{"formula": "layered hexagonal phase of Al0.75Sc0.25N with a lanthanum cation fraction of 8.33%, constrained to stay flat", "case": "stress-free, one quasi-random Al32Sc12La4N48 cell", "xc": "DFT (PBEsol)", "remark": "not checked against measurements", "energy referenced to the wurtzite polymorph [meV per formula unit]": 135.4}
{"formula": "layered hexagonal (held flat) AlN with Zr on 18.8% of the cation sites and compensating vacancies on 6.25% of the cation sites", "case": "stress-free, one quasi-random Al36Zr9N48 cell", "xc": "r2SCAN meta-GGA", "remark": "not checked against measurements", "energy referenced to the wurtzite polymorph [meV per formula unit]": 114.2}